MACE-MPA-0 (machine-learned potential) gives a neutral Li-on-Nb antisite in rhombohedral LN (R3c) (40-atom cell, from the pure elements) an E_form of 10.83 eV.
DFT (PBEsol) gives a neutral Bi-on-As antisite in AsBiInSb (R3m) (28-atom cell, from the pure elements) an E_form of -0.05 eV.
PBE+D3 gives a neutral La vacancy in Ca3La3Pb2 (R-3m) (32-atom cell, from the pure elements) (remark: doubtful: it includes the strain energy of another functional's geometry) an E_form of 1.37 eV.
DFT (PBE) gives a neutral Ge-on-Si antisite (next to 1 Ge and 3 Si) in ordered Si0.5Ge0.5 (P3m1) (24-atom cell, Ge-rich) (remark: doubtful) an E_form of 0.05 eV.
DFT (PBE) predicts that the neutral Ge vacancy in GeSe4Tl2Zn (I-42m) (32-atom cell, from the pure elements) (remark: doubtful: it includes the strain energy of another functional's geometry) has an E_form of 3.92 eV.
PET-OMat-S (machine-learned potential) gives neutral Cu at an interstitial site in rock-salt cadmium(II) oxide (32-atom cell, Cd-rich) an E_form of 2.66 eV.
rev-vdW-DF2 predicts that the neutral Nb vacancy (next to 6 N) in CN2Nb3 (P-6m2) (24-atom cell, from the pure elements) (remark: doubtful: it includes the strain energy of another functional's geometry) has an E_form of 4.27 eV.
PET-OMat-S (machine-learned potential) gives a neutral Ni vacancy in MgLa2Ni2 (P4/mbm) (30-atom cell, from the pure elements) an E_form of 0.68 eV.
PBEsol+D3(BJ) predicts that a neutral O vacancy (next to 5 Mg and 1 Zn) in Mg5ZnO6 (C2/m) (36-atom cell, from the pure elements) (remark: doubtful: it includes the strain energy of another functional's geometry) has an E_form of 6.57 eV.
LAK gives a neutral Bi-on-Te antisite (site 1 of 4) in Bi4SnTe7 (P-3m1) (36-atom cell, from the pure elements) (remark: doubtful: it includes the strain energy of another functional's geometry) an E_form of 1.44 eV.
PET-MAD-S 1.6 (machine-learned potential) predicts that a neutral Te vacancy (next to 2 Ti and 1 Zr) in a sheet of TiZrPTe2 (20-atom cell, from the pure elements) has an E_form of 2.02 eV.
PET-OMat-S (machine-learned potential) predicts that a neutral Al-on-Nb antisite in NbWAl6 (Cmmm) (32-atom cell, from the pure elements) has an E_form of 2.54 eV.
DFT (PBEsol) predicts that the neutral Ti vacancy (site 2 of 2) in HfNbO8Ti2 (Cmm2) (24-atom cell, from the pure elements) has an E_form of 9.33 eV.
DFT (PBEsol) predicts that the neutral In vacancy in inverse perovskite InLa3N (40-atom cell, from the pure elements) has an E_form of 3.30 eV.
DFT (PBE) predicts that a neutral Ga vacancy (site 3 of 4) in a sheet of In2Ga4SeS5 (36-atom cell, from the pure elements) has an E_form of 2.78 eV.
PET-MAD-S 1.6 (machine-learned potential) predicts that the neutral Na vacancy in cubic Laves phase Au2Na (24-atom cell, Na-rich) has an E_form of 1.45 eV.